* 2D heterostructure gallium selenide/zirconium nitride bromide: HSE06 with r2SCAN's spin-orbit shift calculated energy gap of the bottom layer 2.579 eV, calculated energy gap of the top layer 2.983 eV
* 2D heterostructure phosphorene/CdPSe3: HSE06 with r2SCAN's spin-orbit shift calculated energy gap of the bottom layer 2.368 eV, calculated energy gap of the top layer 1.554 eV
* 2D heterostructure gallium selenide/MoTeS: HSE06 with r2SCAN's spin-orbit shift calculated energy gap of the bottom layer 1.490 eV, calculated energy gap of the top layer 2.983 eV
* 2D heterostructure WSi2N4/MoxW1−xS2 (x = 0.25): HSE06 with r2SCAN's spin-orbit shift calculated energy gap of the bottom layer 2.048 eV, calculated energy gap of the top layer 2.730 eV
* 2D heterostructure hafnium diselenide/HfSSe: HSE06 with r2SCAN's spin-orbit shift calculated energy gap of the bottom layer 1.411 eV, calculated energy gap of the top layer 1.132 eV
* 2D heterostructure germanium diiodide/molybdenum ditelluride: HSE06 with r2SCAN's spin-orbit shift calculated energy gap of the bottom layer 1.367 eV, calculated energy gap of the top layer 2.665 eV
* 2D heterostructure WTeS/zirconium disulfide: HSE06 with r2SCAN's spin-orbit shift calculated energy gap of the bottom layer 1.981 eV, calculated energy gap of the top layer 1.649 eV
* 2D heterostructure germanium monohydride/hafnium diselenide: HSE06 with r2SCAN's spin-orbit shift (remark: unreliable, as it has next to no gap) calculated energy gap of the bottom layer 1.132 eV, calculated energy gap of the top layer 1.952 eV